Formula	Symmetry	Method	Bulk elastic modulus [GPa]
MgBePb2P4	I-4	r²SCAN	62
RhCu2Al4	Cmmm	GGA-PBEsol	139
MnMoCo6Ga4	I4/mmm	SevenNet-0 (machine-learned potential)	176
Mn2Fe9Co	P-6m2	PET-OMat-S (machine-learned potential)	171
Cu5CoPd3Pt	Pmm2	MACE-MPA-0 (machine-learned potential)	147
Rb2CaZn2S4	C2/m	r²SCAN	33
C6H22F4N2Sn	P-1	PET-MAD-S 1.6+D3(BJ) (machine-learned potential)	10
Ti2RuNiBi2	I-42d	r²SCAN	130